Computed values

bare GaP(110), etch step *GaCl + HCl(g) → *GaCl-Cl + H (on 1 P), where Cl is shared with Ga (HCl splitting its H-Cl bond; once the site has reacted with 1 HCl), 1.25 nm² cell by r²SCAN+rVV10 -> new Ga–Cl bond length in the product 2.37 Å